Calculations on TlInGe2Cl8 (P-1) with r2SCAN+rVV10 yield an EFG Vzz (Ge) of -13.1 ×10²¹ V/m², a Ge-site field-gradient asymmetry parameter of 0.51, a magnitude of CQ(Ge) of 62.0 MHz and a frequency of the uppermost Ge NQR line of 10.1 MHz.